Simulation summary

Sr6Ti5O14(O2)2 [P21/c] by r²SCAN+U -> formation energy -3.18 eV/atom
Be2MnN2 [P-3m1] by r²SCAN -> density 4.23 g/cm³, energy above competing phases 135 meV/atom, cohesive energy 4.95 eV/atom
Zr31N32 [Pm-3m] by r²SCAN -> bulk modulus 257 GPa
AgInSnSe2S2 [Imma], (013) surface by r²SCAN+rVV10 -> surface energy 0.55 J/m2
Y3Hf3TiN8 [R-3m] by r²SCAN -> density 8.12 g/cm³, energy above competing phases 71 meV/atom, cohesive energy 6.83 eV/atom, states at Fermi level 0.12 per eV per atom
Mg2Zr [P-3m1] by PBEsol -> density 3.44 g/cm³, energy above competing phases 35 meV/atom, states at Fermi level 0.68 per eV per atom
HoMoO4Cl(001) surface [C2/m] by r²SCAN -> surface energy 0.34 J/m2
BaTiN2 [R3] by r²SCAN -> bulk modulus 53 GPa
CuMgBeAlS4 [P21/c] by r²SCAN -> electrons' distance to the next band at their edge 0.21 eV, holes' least distance to the next band, among the states near their edge 0.00 eV, hole mass in the lightest direction 1.14 mₑ, hole mass in the heaviest direction 16.09 mₑ, distance from the holes' edge to the other spin's 0.00 eV, holes' distance to the next band at their edge 0.03 eV
LuMnVO4 [P4122] by r²SCAN -> magnetic moment 0.43 μB/atom
Cu3B2O6 [Cmmm] by r²SCAN+U+rVV10 -> formation energy -1.63 eV/atom
PbBe3O4 [P-62c] by r²SCAN -> magnetic moment 0.00 μB/atom
MnPd15S16 [C2/m], (001) surface by r²SCAN -> surface energy 1.02 J/m2
TlInTeO6 [Cmmm] by r²SCAN+rVV10 -> volume 12.8 Å³/atom
CuCo5Te8 [F-43m] by r²SCAN -> density 7.47 g/cm³, energy above competing phases 28 meV/atom, cohesive energy 3.39 eV/atom, states at Fermi level 0.25 per eV per atom
Be3GePN5(210) surface [P-4] by r²SCAN (remark: may be polar) -> surface energy 2.91 J/m2
Ba22PbHgW8O48 [P-1] by r²SCANh -> volume 16.2 Å³/atom
CdAs4 [P21/c] by r²SCAN -> density 5.57 g/cm³, energy above competing phases 6 meV/atom, cohesive energy 2.59 eV/atom
LiAlGeSiN4 [I-4] by r²SCAN -> computed band gap 4.11 eV
ScRe3N6 [P6322], (11-25) surface by r²SCAN (remark: may be polar) -> surface energy 2.11 J/m2
D022-TiGa3 [I4/mmm] by r²SCAN -> formation energy -0.40 eV/atom
Sr2MgCdAs2Te [R3m] by r²SCAN+rVV10 -> shear modulus 32 GPa, Young's modulus 79 GPa
natisite-type Na2TiGeO5(101) surface by r²SCAN -> surface energy 0.72 J/m2
cubic zinc selenide(100) surface by r²SCAN+rVV10 -> surface energy 0.73 J/m2 [experiment: ZnSe (F-43m): surface energy 0.6 J/m² ((110) face, fracture energy, fracture experiments)]
Ba4Pt2Bi(100) surface [I-42d] by r²SCAN+rVV10 -> work function 1.98 eV
rhombohedral perovskite LaCuO3(10-17) surface by r²SCAN+U (remark: may be polar) -> surface energy 1.38 J/m2
Ni8Pt8B [I4/mmm] by r²SCAN -> density 15.45 g/cm³, energy above competing phases 47 meV/atom, cohesive energy 5.34 eV/atom, states at Fermi level 0.93 per eV per atom
Sc2VO5(011) surface [Cmc21] by r²SCAN+rVV10 (remark: may be polar) -> surface energy 1.19 J/m2
RbTi2(PO4)3 [P213] by r²SCAN -> bulk modulus 110 GPa [experiment: RbTi2(PO4)3 (R-3c): bulk modulus 104 GPa (single crystal, high-pressure single-crystal XRD)]
Li3PaS4 [P2/c] by HSE06 -> computed band gap 2.78 eV
ScAlTe3 [Cmc21], point defect V_Te^{0}, tellurium-rich environment by HSE06+D3 -> formation energy 3.16 eV
Nb2Re(001) surface [I4/mmm] by r²SCAN -> work function 4.01 eV